Task: estimate the transition-state theory on RPBE//r2SCAN+rVV10 result for the reaction O-H* + SiMe(OMe)3 + H2O → O-SiMe(OMe)2* + MeOH + H2O (first ligand exchange) on α-cristobalite SiO2(101) slab with 4.9 single Si–OH groups per square nanometer of surface (cell area 1.63 nm²) (remark: r2SCAN+rVV10 missed its lab check on barriers).
Answer: log10 surface reaction rate constant (s⁻¹, from the adsorbed state, 100 °C) -9.6, log10 surface reaction rate constant (s⁻¹, from the adsorbed state, 200 °C) -5.3 and log10 surface reaction rate constant (s⁻¹, from the adsorbed state, 300 °C) -2.5

Q: What does transition-state theory on HSE06-D3(BJ)//r2SCAN+rVV10 give for the reaction TiCl4 → TiCl3* + Cl* (dissociative adsorption) on InP(110) clean surface (1.47 nm² supercell) (remark: r2SCAN+rVV10 missed its lab check on barriers)?
A: The log10 k_ads→TS (k in s⁻¹) at 100 °C is 10.8, the log10 k_ads→TS (k in s⁻¹) at 200 °C is 11.2, the log10 k_ads→TS (k in s⁻¹) at 300 °C is 11.5 and the log10 k_ads→TS (k in s⁻¹) at 400 °C is 11.7.

Q: What does transition-state theory on RPBE//r2SCAN+rVV10 give for the reaction H* + H* → H2(g) (recombinative desorption) at two bonded surface atoms (Ga-H and N-H) on otherwise bare GaN(10-10) surface under −1.5% biaxial strain (1.28 nm² supercell) (remark: r2SCAN+rVV10 missed its lab check on barriers)?
A: The lg(k/s⁻¹) at 700 °C is 1.4, the lg(k/s⁻¹) at 900 °C is 3.4 and the lg(k/s⁻¹) at 1100 °C is 4.9.

Q: What does transition-state theory on rev-vdW-DF2//r2SCAN+rVV10 give for the reaction SnH3* + H* → SnH2* + H2(g) (elimination from an adsorbed fragment; the group's H leaves with the other site's H) at two bonded surface atoms (Ge-SnH3 and Ge-H) on otherwise H-covered Si(110) (1.25 nm² cell) (remark: not checked against measurements)?
A: The log₁₀[k(400 °C)/s⁻¹] for the barrier-crossing step is 3.7, the log₁₀[k(600 °C)/s⁻¹] for the barrier-crossing step is 5.8, the log₁₀[k(800 °C)/s⁻¹] for the barrier-crossing step is 7.2 and the log₁₀[k(1000 °C)/s⁻¹] for the barrier-crossing step is 8.1.

Q: What does transition-state theory on rev-vdW-DF2//r2SCAN+rVV10 give for the reaction SiH2Cl* → SiHCl* + H* (decomposition of an adsorbed fragment; the group's H moves to a surface Ge atom that is three or more bonds from its site, and its Si atom bonds to a surface Ge atom that is two bonds from its site) at the two atoms of one dimer (Ge-SiH2Cl and Ge-Cl) on otherwise clean Ge(001)-2×1 (2.56 nm² cell) (remark: r2SCAN+rVV10 missed its lab check on barriers; a higher saddle may lie on the way; a state with two lone dangling bonds may have a lower, spin-polarized form; other bonds change too; the reference surface relaxed to a lower form)?
A: The lg(k/s⁻¹) at 300 °C is 3.0, the lg(k/s⁻¹) at 400 °C is 4.5 and the lg(k/s⁻¹) at 500 °C is 5.5.

Task: estimate the transition-state theory on r2SCAN+rVV10 result for the reaction C2H5* + H* → C2H6(g) (recombinative desorption) at an adatom and the nearest rest atom (N-C2H5 and Al-H) on otherwise H-covered AlN(0001)-2×2 with N adatoms (1.00 nm² cell) (remark: this method missed its lab check on barriers; a lower path may exist).
Answer: lg(k/s⁻¹) at 1100 °C 2.1, lg(k/s⁻¹) at 1350 °C 4.2 and lg(k/s⁻¹) at 1600 °C 5.8

Q: What does transition-state theory on RPBE//r2SCAN+rVV10 give for the reaction OH* + MeOH → OMe* + H2O (surface group's replacement) on hydroxylated anatase-phase TiO2 (001), terminal OH site density 4.7 per nm² (1.28 nm² supercell) (remark: not checked against measurements)?
A: The log10 k_ads→TS (k in s⁻¹) at 300 °C is 4.8 and the log10 k_ads→TS (k in s⁻¹) at 400 °C is 6.1.

Task: estimate the transition-state theory on HSE06-D3(BJ)//r2SCAN+rVV10 result for the reaction N-H* + Sb(OEt)3 → N-Sb(OEt)2* + EtOH (first ligand exchange) on β-Si3N4(0001) with 6.0 NH2 and 6.0 NH per nm² (1.50 nm² cell) (remark: r2SCAN+rVV10 missed its lab check on barriers).
Answer: log10 k_ads→TS (k in s⁻¹) at 100 °C 1.1, log10 k_ads→TS (k in s⁻¹) at 200 °C 3.5, log10 k_ads→TS (k in s⁻¹) at 300 °C 5.1 and log10 k_ads→TS (k in s⁻¹) at 400 °C 6.2

Task: estimate the transition-state theory on rev-vdW-DF2//r2SCAN+rVV10 result for the reaction O-H* + (O)2SiH2* → (O)3SiH* + H2 (later ligand exchange; following O-H* + SiH2Cl2 → O-SiH2Cl* + HCl and then O-H* + O-SiH2Cl* → (O)2SiH2* + HCl; the grafted Si is bonded to two O of the surface) on α-Al2O3(0001) hydroxylated to 15.3 bridging OH/nm² (cell area 1.37 nm²) (remark: r2SCAN+rVV10 missed its lab check on barriers).
Answer: log₁₀[k(100 °C)/s⁻¹] for the barrier-crossing step -2.3, log₁₀[k(200 °C)/s⁻¹] for the barrier-crossing step 0.8, log₁₀[k(300 °C)/s⁻¹] for the barrier-crossing step 2.9 and log₁₀[k(400 °C)/s⁻¹] for the barrier-crossing step 4.3

Q: What does transition-state theory on r2SCAN+rVV10 give for the reaction H* + H* → H2(g) (recombinative desorption) at two bonded surface atoms (Ga-H and As-H) on otherwise clean GaAs(110), strained by −1.5% in its plane (1.31 nm² cell) (remark: this method missed its lab check on barriers; a higher saddle may lie on the way)?
A: The lg(k/s⁻¹) at 400 °C is 3.5, the lg(k/s⁻¹) at 550 °C is 5.2 and the lg(k/s⁻¹) at 700 °C is 6.5.

Q: What does transition-state theory on HSE06-D3(BJ)//r2SCAN+rVV10 give for the reaction O-H* + O-InMe2* → (O)2InMe* + CH4 (later ligand exchange; following O-H* + InMe3 → O-InMe2* + CH4; the grafted In is bonded to one O and one OH of the surface) on Si(100)-(2×1), with one OH and one H on each dimer, and every OH on the same side of the row (1.18 nm² cell) (remark: r2SCAN+rVV10 missed its lab check on barriers)?
A: The log₁₀[k(100 °C)/s⁻¹] for the barrier-crossing step is -1.6, the log₁₀[k(200 °C)/s⁻¹] for the barrier-crossing step is 1.3, the log₁₀[k(300 °C)/s⁻¹] for the barrier-crossing step is 3.3 and the log₁₀[k(400 °C)/s⁻¹] for the barrier-crossing step is 4.7.

Task: estimate the transition-state theory on RPBE//r2SCAN+rVV10 result for the reaction MoCl4* → MoCl3* + Cl* (further dissociation; following MoCl5 → MoCl4* + Cl*; the grafted Mo is bonded to four Ta of the surface) on adsorbate-free Ta(110) (1.23 nm² supercell) (remark: not checked against measurements; a lower path may exist; the starting surface has a lower form).
Answer: lg(k/s⁻¹) at 100 °C 11.6, lg(k/s⁻¹) at 200 °C 11.9, lg(k/s⁻¹) at 300 °C 12.1 and lg(k/s⁻¹) at 400 °C 12.2

Task: estimate the transition-state theory on r2SCAN+rVV10 result for the reaction O-H* + HfCl4 → O-HfCl3* + HCl (first ligand exchange) on hydroxylated (-111) surface of monoclinic HfO2, bearing 2.3 terminal and 2.3 bridging OH groups per square nanometre (1.31 nm² supercell) (remark: this method missed its lab check on barriers; other bonds change too).
Answer: log10 k_ads→TS (k in s⁻¹) at 100 °C -0.8, log10 k_ads→TS (k in s⁻¹) at 200 °C 2.1, log10 k_ads→TS (k in s⁻¹) at 300 °C 3.9 and log10 k_ads→TS (k in s⁻¹) at 400 °C 5.3

Q: What does transition-state theory on HSE06-D3(BJ)//r2SCAN+rVV10 give for the reaction H* + H* → H2(g) (recombinative desorption) at two bonded surface atoms (Ga-H and P-H) on otherwise clean GaP(110) (1.25 nm² cell) (remark: r2SCAN+rVV10 missed its lab check on barriers; a higher saddle may lie on the way)?
A: The log₁₀[k(400 °C)/s⁻¹] for the barrier-crossing step is 0.6, the log₁₀[k(550 °C)/s⁻¹] for the barrier-crossing step is 2.9 and the log₁₀[k(700 °C)/s⁻¹] for the barrier-crossing step is 4.5.

Q: What does transition-state theory on r2SCAN+rVV10 give for the reaction O-H* + O-InMe2* → (O)2InMe* + CH4 (later ligand exchange; following O-H* + InMe3 → O-InMe2* + CH4; the grafted In is bonded to one O and one OH of the surface) on OH-covered wurtzite ZnO(0001) with 5.6 bridging OH groups per nm² (1.08 nm² supercell) (remark: this method missed its lab check on barriers; may be largely strain; the polar slab has an unscreened field)?
A: The log₁₀ of the first-order rate constant for crossing the barrier from an intermediate, in s⁻¹, at 100 °C is 2.7, the log₁₀ of the first-order rate constant for crossing the barrier from an intermediate, in s⁻¹, at 200 °C is 4.9, the log₁₀ of the first-order rate constant for crossing the barrier from an intermediate, in s⁻¹, at 300 °C is 6.3 and the log₁₀ of the first-order rate constant for crossing the barrier from an intermediate, in s⁻¹, at 400 °C is 7.3.

Q: What does transition-state theory on HSE06-D3(BJ)//r2SCAN+rVV10 give for the reaction TiCl3* → TiCl2* + Cl* (further dissociation; following TiCl4 → TiCl3* + Cl*; the grafted Ti is bonded to two O of the surface) on uncovered monoclinic ZrO2(-111) (1.33 nm² supercell) (remark: not checked against measurements)?
A: The lg(k/s⁻¹) at 100 °C is 11.5, the lg(k/s⁻¹) at 200 °C is 11.7, the lg(k/s⁻¹) at 300 °C is 11.8 and the lg(k/s⁻¹) at 400 °C is 11.9.